Calculated properties

- TiWPtCu (Pmmm, no. 47): MACE-MPA-0 (machine-learned potential) (remark: doubtful: it relaxed to a cell whose proportions differ from the given one's by over 8%) G_H 77.19 GPa, Young's modulus (Voigt–Reuss–Hill average) 208.5 GPa, ν_H 0.350, polycrystalline P-wave velocity 4.911 km/s, isotropic aggregate V_S 2.357 km/s, elastic-constant Debye temperature T_D 322.4 K
- cubic perovskite BaSiO3 (Pm-3m, no. 221): MACE-MPA-0 (machine-learned potential) G_H 100.9 GPa, Young's modulus (Voigt–Reuss–Hill average) 255.1 GPa, c11 226.1 GPa, c12 157.1 GPa, c44 199.2 GPa, ν_H 0.264
- SrSn5 (P6/mmm): PET-OMAD-S (machine-learned potential) G_H 15.37 GPa, Young's modulus (Voigt–Reuss–Hill average) 41.07 GPa, c11 72.02 GPa, c12 51.77 GPa, c13 15.25 GPa, c33 72.97 GPa
- TiWP2 (P-3m1, no. 164): MACE-MPA-0 (machine-learned potential) G_H 138.4 GPa, Young's modulus (Voigt–Reuss–Hill average) 351.8 GPa, c11 357.3 GPa, c12 170.5 GPa, c13 201.1 GPa, c33 478.6 GPa
- La2PdTe (R-3m, no. 166): PET-OMat-S (machine-learned potential) G_H 16.42 GPa, Young's modulus (Voigt–Reuss–Hill average) 44.34 GPa, c11 67.01 GPa, c12 35.24 GPa, c13 40.52 GPa, c33 82.17 GPa
- Sc2SSe2 (Immm, no. 71): DFT-PBEsol G_H 36.44 GPa, Young's modulus (Voigt–Reuss–Hill average) 89.51 GPa, ν_H 0.228, polycrystalline P-wave velocity 4.970 km/s, isotropic aggregate V_S 2.949 km/s
- MgIn2GeN4 (Pm, no. 6): SevenNet-0 (machine-learned potential) G_H 55.86 GPa, Young's modulus (Voigt–Reuss–Hill average) 145.7 GPa, ν_H 0.304, polycrystalline P-wave velocity 5.965 km/s, isotropic aggregate V_S 3.165 km/s, elastic-constant Debye temperature T_D 434.5 K
- Hf3ScN (Cmcm, no. 63): PET-OMAD-S (machine-learned potential) G_H 58.90 GPa, Young's modulus (Voigt–Reuss–Hill average) 149.0 GPa, highest Γ-point phonon frequency of the simulation cell 558.6 cm-1, ν_H 0.265, polycrystalline P-wave velocity 4.083 km/s, isotropic aggregate V_S 2.309 km/s
- Ba3SiSe3SO (Cm, no. 8): MACE-MPA-0 (machine-learned potential) G_H 14.79 GPa, Young's modulus (Voigt–Reuss–Hill average) 38.47 GPa, highest Γ-point phonon frequency of the simulation cell 849.8 cm-1, mixing enthalpy with respect to R3m Ba3SiS4O and R3m Ba3SiSe4O -1.963 meV/atom, ν_H 0.301, polycrystalline P-wave velocity 3.439 km/s
- Hf3TaCN3 (Pm-3m, no. 221): PET-OMAD-S (machine-learned potential) G_H 150.1 GPa, Young's modulus (Voigt–Reuss–Hill average) 379.2 GPa, c11 580.3 GPa, c12 109.5 GPa, c44 110.2 GPa, ν_H 0.263
- MgPb3SnSe5 (R3m, no. 160): PET-OMAD-S (machine-learned potential) G_H 24.76 GPa, Young's modulus (Voigt–Reuss–Hill average) 63.92 GPa, c11 78.79 GPa, c12 31.12 GPa, c13 40.96 GPa, c33 75.34 GPa
- ZnYGaSn (Pmmm, no. 47): MACE-MPA-0 (machine-learned potential) G_H 35.44 GPa, Young's modulus (Voigt–Reuss–Hill average) 89.21 GPa, ν_H 0.259, polycrystalline P-wave velocity 4.030 km/s, isotropic aggregate V_S 2.300 km/s, elastic-constant Debye temperature T_D 274.8 K
- MoNiGa (I4mm): MACE-MPA-0 (machine-learned potential) G_H 57.27 GPa, Young's modulus (Voigt–Reuss–Hill average) 155.2 GPa, c11 304.4 GPa, c12 158.6 GPa, c13 159.5 GPa, c33 165.2 GPa
- Ru2FePd5 (I4/mmm, no. 139): DFT-HSE06 (remark: not the ground state; doubtful) G_H 67.00 GPa, Young's modulus (Voigt–Reuss–Hill average) 177.9 GPa, c11 205.6 GPa, c12 130.8 GPa, c13 162.9 GPa, c33 261.5 GPa
- Ga2Al3As4Bi (R3m): DFT-PBEsol G_H 32.88 GPa, Young's modulus (Voigt–Reuss–Hill average) 83.84 GPa, c11 111.1 GPa, c12 41.98 GPa, c13 32.17 GPa, c33 124.0 GPa
- Ba2Ca3Ge (R-3m, no. 166): DFT-PBEsol G_H 6.66 GPa, Young's modulus (Voigt–Reuss–Hill average) 17.86 GPa, c11 26.64 GPa, c12 16.49 GPa, c13 11.70 GPa, c33 34.43 GPa